r2SCAN, initial state alone run on Ba2CuO2I (Pmmn), element: Cu finished: mean Cu 2p3/2 core-electron binding energy (CEBE) neglecting final-state effects = 931.14 eV, range of initial-state Cu 2p3/2 binding energies across sites = 0.00 eV